We ran PBEsol+DMFT on SrCaRh4Sn4 in Cmmm and found that its largest lasting moment of a d shell in the paramagnet is 0.048 μB, its largest instantaneous moment of a d shell is 1.136 μB and its mass enhancement of the quasiparticles is 1.067. When MgZrRu4 in F-43m is calculated with PBEsol+DMFT, the largest lasting moment of a d shell in the paramagnet is 0.192 μB, the largest instantaneous moment of a d shell is 1.553 μB and the mass enhancement of the quasiparticles is 1.256. We ran PBEsol+DMFT on HfVGa in Imma and found that its largest lasting moment of a d shell in the paramagnet is 0.390 μB, its largest instantaneous moment of a d shell is 1.938 μB and its mass enhancement of the quasiparticles is 1.240. We ran PBEsol+DMFT on Sc3Co2Sn in P4/mmm and found that its largest lasting moment of a d shell in the paramagnet is 0.221 μB, its largest instantaneous moment of a d shell is 1.412 μB and its mass enhancement of the quasiparticles is 1.329. When PdNi2Ga in P4/mmm is calculated with PBEsol+DMFT, the largest lasting moment of a d shell in the paramagnet is 0.265 μB, the largest instantaneous moment of a d shell is 1.020 μB and the mass enhancement of the quasiparticles is 1.984. We ran PBEsol+DMFT on NiAg5 in Cmmm ((001) in-plane biaxial strain of -0.75%) and found that its largest lasting moment of a d shell in the paramagnet is 0.443 μB, its largest instantaneous moment of a d shell is 0.990 μB and its mass enhancement of the quasiparticles is 2.003. When Zr2MoSi6 in C222 is calculated with PBEsol+DMFT, the largest lasting moment of a d shell in the paramagnet is 0.048 μB, the largest instantaneous moment of a d shell is 1.730 μB and the mass enhancement of the quasiparticles is 1.028. We ran PBEsol+DMFT on Nb2Al in I4/mmm and found that its largest lasting moment of a d shell in the paramagnet is 0.155 μB, its largest instantaneous moment of a d shell is 1.749 μB and its mass enhancement of the quasiparticles is 1.121. We ran PBEsol+DMFT on CrIr5 in Cmmm (on the lattice of CrCu5) and found that its largest lasting moment of a d shell in the paramagnet is 0.386 μB, its largest instantaneous moment of a d shell is 1.960 μB and its mass enhancement of the quasiparticles is 1.147. When ZrCrN in P4/nmm is calculated with PBEsol+DMFT, the largest lasting moment of a d shell in the paramagnet is 0.394 μB, the largest instantaneous moment of a d shell is 2.057 μB and the mass enhancement of the quasiparticles is 1.419. We ran PBEsol+DMFT on V4ZnC2Sb in P-6m2 and found that its largest lasting moment of a d shell in the paramagnet is 0.245 μB, its largest instantaneous moment of a d shell is 1.831 μB and its mass enhancement of the quasiparticles is 1.269. We ran PBEsol+DMFT on LaCoZnGa2 in I-4m2 and found that its largest lasting moment of a d shell in the paramagnet is 1.187 μB, its largest instantaneous moment of a d shell is 1.697 μB and its mass enhancement of the quasiparticles is 3.048. When PdAu2In in I-4m2 is calculated with PBEsol+DMFT, the largest lasting moment of a d shell in the paramagnet is 0.009 μB, the largest instantaneous moment of a d shell is 0.644 μB and the mass enhancement of the quasiparticles is 1.010. When La2Co2I in P-6m2 is calculated with PBEsol+DMFT, the largest lasting moment of a d shell in the paramagnet is 0.332 μB, the largest instantaneous moment of a d shell is 1.489 μB and the mass enhancement of the quasiparticles is 1.385. When Cu10CoNi in I4/mmm is calculated with PBEsol+DMFT, the largest lasting moment of a d shell in the paramagnet is 1.450 μB, the largest instantaneous moment of a d shell is 1.777 μB and the mass enhancement of the quasiparticles is 4.127. When Mn2Ni3Ag in P4/mmm is calculated with PBEsol+DMFT, the largest lasting moment of a d shell in the paramagnet is 3.493 μB and the largest instantaneous moment of a d shell is 3.655 μB.